We ran HSE06 on B on Ga's site next to Mn on Ga's site in wurtzite GaN (space group P63mc) (charge +2, spin 1, about Cs symmetry, nucleus: Ga with 4 N at 1.94 to 2.02 Å, 3.18 Å from the atom with the most spin, mean of 2 alike) (remark: the isotropic part lacks core polarization) and found that its principal value of A(⁶⁹Ga) closest to zero is 23.5 MHz, its middle principal value of A(⁶⁹Ga) by magnitude is 23.8 MHz and its gallium-69 hyperfine parameter along the principal axis of strongest coupling is 28.5 MHz.

When a Se atom occupying an O lattice site in β-Ga₂O₃ (space group C2/m, No. 12) (charge +3, spin 1/2, on the O site with 3 Ga at a mean 1.91 Å, about C1 symmetry, nucleus: Ga with 5 O at 1.89 to 2.03 Å and 1 Se at 2.63 Å, 2.63 Å from the atom with the most spin) is calculated with HSE06 (remark: this charge is never the stable one; the isotropic part lacks core polarization), the principal value of A(⁶⁹Ga) closest to zero is -16.7 MHz, the middle principal value of A(⁶⁹Ga) by magnitude is -36.6 MHz and the gallium-69 hyperfine parameter along the principal axis of strongest coupling is -37.6 MHz.